{"compound": "clean (-111) face of HfO2 in the monoclinic phase", "system": "surface Hf atom (bonded to 6 O, and to N of the adsorbate; 0.8 Å below the adsorbate-free surface's top heavy atom) beside the adsorbed product of the step SiH2(NEt2)2 → SiH2(NEt2)* + NEt2*, surface coverage 0.76 nm⁻²", "method": "HSE06 ΔSCF on r²SCAN+rVV10 geometries", "remark": "its lab check passed, but had no case like this; the product may have lower forms; less sure for a transition metal in a compound", "EB(Hf 4f7/2) − EB(substrate Hf 4f7/2) [eV]": -0.34}